Computed values

compound  system  functional  remark  result
amorphous HfSiO4  reaction Si-O + H2S → Si-SH + H-O of one molecule with one Si-O bond, at one 1.62 Å bond picked as typical, with the attacked Si bonded to 4 O, and the leaving O to 2 Si at an angle of 138° to the bond, in the product  r2SCAN+rVV10  a learned potential made the glass; other bonds change too  Bader atomic charge Q of the attacked silicon centre 3.13 e; Bader charge on the leaving O atom -1.46 e; Bader charge of the sulfur from the molecule -0.66 e; q_Bader(transferred H) 0.62 e
amorphous La2Si2O7  reaction Si-O + NH3 → Si-NH2 + H-O of one molecule with one Si-O bond, at one 1.63 Å bond picked for a low transition state, with the attacked Si bonded to 4 O, and the leaving O to 1 Si and 2 La at angles of 100° and 130° to the bond, with the molecule beside it, before it reacts  r2SCAN+rVV10  a learned potential made the glass; other bonds change too  Bader atomic charge Q of the attacked silicon centre 3.21 e; Bader charge on the leaving O atom -1.54 e; Bader charge of the nitrogen from the molecule -1.36 e; q_Bader(transferred H) 0.44 e
fluorosilicate glass (SiOF) with 7% F (modelled as Si36F8O68)  reaction Si-O + H2S → Si-SH + H-O of one molecule with one Si-O bond, at one 1.62 Å bond picked for a low transition state, with the attacked Si bonded to 1 F and 3 O, and the leaving O to 2 Si at an angle of 122° to the bond, with the molecule beside it, before it reacts  r2SCAN+rVV10  the glass is a bond-switching model  Bader atomic charge Q of the attacked silicon centre 3.27 e; Bader charge on the leaving O atom -1.62 e; Bader charge of the sulfur from the molecule 0.08 e; q_Bader(transferred H) 0.00 e
ZrSiO4 glass  reaction Si-O + H2 → Si-H + H-O of one molecule with one Si-O bond, at one 1.59 Å bond picked for a low transition state, with the attacked Si bonded to 4 O, and the leaving O to 1 Si and 1 Zr at an angle of 126° to the bond, before the molecule comes  r2SCAN+rVV10  a learned potential made the glass  Bader atomic charge Q of the attacked silicon centre 3.23 e; Bader charge on the leaving O atom -1.49 e
non-crystalline SiOCN with 11 atom % H (represented by Si40O40N18C10H14)  reaction Si-O + HCl → Si-Cl + H-O of one molecule with one Si-O bond, in the TS for cleavage of one 1.62 Å bond selected for a low saddle-point energy, between the attacked Si (bonded to 3 O, 1 N) and the leaving O (bonded to 2 Si, bond angle 111°)  r2SCAN+rVV10  the glass is a bond-switching model; the attacked bond doesn't fully break  Bader atomic charge Q of the attacked silicon centre 3.17 e; Bader charge on the leaving O atom -1.52 e; Bader charge of the chlorine from the molecule -0.75 e; q_Bader(transferred H) 0.67 e
BSG (Si30B8O72, B:Si = 4:15)  reaction Si-O + H2 → Si-H + H-O of one molecule with one Si-O bond, at one 1.62 Å bond picked for a low transition state, with the attacked Si bonded to 4 O, and the leaving O to 1 B and 1 Si at an angle of 136° to the bond, with the molecule beside it, before it reacts  r2SCAN+rVV10  the glass is a bond-switching model  Bader atomic charge Q of the attacked silicon centre 3.26 e; Bader charge on the leaving O atom -1.63 e; QTAIM charge of the molecule's attacking H atom 0.01 e; q_Bader(transferred H) -0.01 e
hydrogenated a-SiCN containing 21 atom % H (Si46N32C26H28 supercell)  reaction Si-H + HBr → Si-Br + H2 of one molecule with one Si-H bond, at one 1.5 Å bond picked as typical, with the attacked Si bonded to H at 1.50, C at 1.78, C at 1.82 and C at 1.97 Å, and the leaving H to 1 Si, in the product  r2SCAN+rVV10  the glass is a bond-switching model  Bader atomic charge Q of the attacked silicon centre 2.74 e; Bader charge of the bromine from the molecule -0.69 e
amorphous Si52N56H16 (a model of Si-rich SiN:H at 13 at.% H concentration)  reaction Si-N + HBr → Si-Br + H-N of one molecule with one Si-N bond, at one 1.78 Å bond picked for a low transition state, with the attacked Si bonded to 3 N and 1 Si, and the leaving N to 3 Si at angles of 103° and 113° to the bond, at the transition state  r2SCAN+rVV10  the glass is a bond-switching model; the attacked bond doesn't fully break  Bader atomic charge Q of the attacked silicon centre 2.67 e; Bader charge on the leaving N atom -2.19 e; Bader charge of the bromine from the molecule -0.46 e; q_Bader(transferred H) 0.34 e
hydrogenated amorphous silicon, with 10% H (modelled as H12Si108)  reaction Si-Si + HBr → Si-Br + H-Si of one molecule with one Si-Si bond, at one 2.33 Å bond picked for a low transition state, with the attacked Si bonded to 4 Si, and the leaving Si to 4 Si at angles of 89°, 111° and 134° to the bond, in the product  r2SCAN+rVV10  a learned potential made the glass; other bonds change too; the attacked bond doesn't fully break  Bader atomic charge Q of the attacked silicon centre 0.54 e; Bader charge on the leaving Si atom 0.39 e; Bader charge of the bromine from the molecule -0.63 e; q_Bader(transferred H) -0.74 e
methylated silica glass (SiCOH) with three Si atoms per methyl group (simulation cell Si30C10O55H30)  reaction Si-O + HBr → Si-Br + H-O of one molecule with one Si-O bond, at one 1.63 Å bond picked for a low product, with the attacked Si bonded to 3 O and 1 C, and the leaving O to 2 Si at an angle of 151° to the bond, with the molecule beside it, before it reacts  r2SCAN+rVV10  the glass is a bond-switching model  Bader atomic charge Q of the attacked silicon centre 3.14 e; Bader charge on the leaving O atom -1.64 e; Bader charge of the bromine from the molecule -0.20 e; q_Bader(transferred H) 0.21 e
a-SiOₓ (x = 1.75, Si40O70 model)  reaction Si-Si + HBr → Si-Br + H-Si of one molecule with one Si-Si bond, TS, typical 2.32 Å Si–Si bond with attacked Si (3 O, 1 Si) and leaving Si (2 O, 2 Si, angles to the bond 106°, 106°, 117°)  r2SCAN+rVV10  the glass is a bond-switching model; other bonds change too  Bader atomic charge Q of the attacked silicon centre 3.03 e; Bader charge on the leaving Si atom 1.90 e; Bader charge of the bromine from the molecule -0.47 e; q_Bader(transferred H) -0.68 e
amorphous SiO2 of low density  reaction Si-O + HCl → Si-Cl + H-O of one molecule with one Si-O bond, at one 1.62 Å bond picked for a low transition state, with the attacked Si bonded to 4 O, and the leaving O to 2 Si at an angle of 129° to the bond, in the product  r2SCAN+rVV10  the glass is a bond-switching model; the attacked bond doesn't fully break  Bader atomic charge Q of the attacked silicon centre 3.22 e; Bader charge on the leaving O atom -1.52 e; Bader charge of the chlorine from the molecule -0.74 e; q_Bader(transferred H) 0.67 e
Hf2Si2O5N2 glass  reaction Si-N + HCl → Si-Cl + H-N of one molecule with one Si-N bond, in the product, for one typical 1.7 Å Si–N bond, with the attacked Si bonded to 2 O and 2 N and the leaving N to 3 Si at 122° and 123° to the bond  r2SCAN+rVV10  a learned potential made the glass; other bonds change too; the molecule splits at another bond first  Bader atomic charge Q of the attacked silicon centre 3.12 e; Bader charge on the leaving N atom -1.96 e; Bader charge of the chlorine from the molecule -0.77 e; q_Bader(transferred H) 0.47 e
Si2N2O glass  reaction Si-N + H2S → Si-SH + H-N of one molecule with one Si-N bond, at one 1.87 Å bond picked for a low transition state and for a low product, with the attacked Si bonded to 1 O and 3 N, and the leaving N to 3 Si at angles of 89° and 153° to the bond, before the molecule comes  r2SCAN+rVV10  a learned potential made the glass  Bader atomic charge Q of the attacked silicon centre 3.10 e; Bader charge on the leaving N atom -2.27 e
amorphous Si28B6P4O75 (BPSG, 3 B : 2 P : 14 Si)  reaction Si-O + HCl → Si-Cl + H-O of one molecule with one Si-O bond, at one 1.6 Å bond picked for a low product, with the attacked Si bonded to 4 O, and the leaving O to 1 B and 1 Si at an angle of 140° to the bond, before the molecule comes  r2SCAN+rVV10  the glass is a bond-switching model  Bader atomic charge Q of the attacked silicon centre 3.28 e; Bader charge on the leaving O atom -1.62 e
Zn2SiO4 glass  reaction Si-O + CH3OH → Si-OCH3 + H-O of one molecule with one Si-O bond, in the product, attacked Si[4O] on a representative 1.66 Å bond, leaving O[2Si, 1Zn] at 120° and 121° to the bond  r2SCAN+rVV10  a learned potential made the glass; other bonds change too  Bader atomic charge Q of the attacked silicon centre 3.24 e; Bader charge on the leaving O atom -1.46 e; Bader charge of the oxygen from the molecule -1.40 e; q_Bader(transferred H) 0.66 e